crystal  space group  system  functional  remark  result
Li2ScO6Cl  R-3, no. 148  -  DFT (PBEsol)  -  formation energy from the elements -1.23 eV atom⁻¹
BaNiO2  Cmcm  +3.6% shear strain between [001] and [010]  DFT (PBEsol)  -  elastic strain energy 1.331 meV per atom; tangential stress 0.775 GPa
BaCa2SeO6  R-3  -  HLE16  -  direction-averaged optical dielectric constant 3.322; zero-frequency electronic refractive index (directional average) 1.823; birefringence (n_e − n_o) 0.003
Al5NP4  I-4  -  PET-OMAD-S (machine-learned potential)  -  C44 66.83 GPa; VRH Poisson's ratio 0.284; Vickers hardness predicted by an empirical model 7.489 GPa; v_L (polycrystal) 8.055 km s⁻¹; isotropic aggregate V_S 4.423 km s⁻¹; Debye temperature derived from elastic moduli 561.5 K
Ti3S3Se2Te  R3, no. 146  ε_[0001] = +3.6%, uniaxial  MN15-L  -  N(E) within ~0.2 eV of E_F 0.229 states/eV per atom
Sn2HfO4  P4_2/mbc, no. 135  -  DFT (PBEsol)  -  theoretical energy gap 1.78 eV
Cu2Al3  P-3m1, no. 164  -  HSE06 hybrid DFT  -  N(E) within ~0.2 eV of E_F 0.193 states/eV per atom
TaNb2Au6In3  Cmmm  -  DFT (PBEsol)  -  frequency of the lowest Γ-point optical mode (negative values denote imaginary frequencies) 63.19 cm-1
Sc4RhIn  P4/mmm, no. 123  -  MACE-MPA-0 (machine-learned potential)  -  C44 40.23 GPa; VRH Poisson's ratio 0.311; v_L (polycrystal) 4.582 km s⁻¹; isotropic aggregate V_S 2.400 km s⁻¹; Debye temperature derived from elastic moduli 286.4 K
Nb5Pt  C2/m  -  r2SCAN meta-GGA  -  N(E) within ~0.2 eV of E_F 0.755 states/eV per atom
Hf4ZrN4  I4/m, no. 87  -  r2SCAN meta-GGA  -  N(E) within ~0.2 eV of E_F 0.410 states/eV per atom; isotropic shear modulus μ (Hill approximation) 126.5 GPa; Young's modulus (Voigt–Reuss–Hill average) 322.3 GPa; C11 410.7 GPa; C12 121.1 GPa; C13 168.2 GPa
Cs2HgPo2  C2/m, no. 12  ε_[001] = +1.5%, uniaxial  DFT (PBEsol)  -  direction-averaged optical dielectric constant 6.028
TiNiCuAl  P-6m2, no. 187  -  PBEsol+DMFT  -  largest local d moment surviving at long times in the paramagnet 0.189 μ_B; max. instantaneous d moment 1.641 μ_B; quasiparticle mass renormalization 1.202
ZrIr2Li  P4/mmm, no. 123  -  DFT (PBEsol)  -  N(E) within ~0.2 eV of E_F 0.547 states/eV per atom; isotropic shear modulus μ (Hill approximation) 70.20 GPa; Young's modulus (Voigt–Reuss–Hill average) 187.3 GPa; C11 267.0 GPa; C12 121.9 GPa; C13 170.5 GPa
CdMn2TiO6  R3, no. 146  -  MACE-MPA-0 (machine-learned potential)  -  frequency of the lowest Γ-point optical mode (negative values denote imaginary frequencies) 112.8 cm-1
SrH2GeO2BrCl  Cm, no. 8  -  MACE-MPA-0 (machine-learned potential)  without LO-TO splitting  highest optical phonon frequency at Γ 3569 cm-1